Computed values

Compound & System & Functional & Remark & O K-edge onset energy (σ = 0.25 Mb) [eV] & Center of gravity of the O K-edge absorption from 528 to 548 eV [eV] & Photon energy of the 1st of 3 absorption maxima at the oxygen K edge [eV] & O K-edge XAS peak position (peak 2 of 3) [eV] & O K-edge photoabsorption peak location (no. 3 of 3) [eV] \\
\hline
a-InGaZnO$_{4}$ at a low density of 5.53 g/cm³ & O atom (neighbours Ga at 1.85 Å (which has 4 O), Zn at 1.87 Å (3 O), Zn at 1.97 Å (4 O)), defect-free, quenched sample 3, 1 eV broadening, energy scale calibrated to ZnO's measured peak & r2SCAN with half a core hole & such values missed their lab check; a learned potential made the glass & 532.26 & 538.99 & 534.7 & 538.1 & 542.8 \\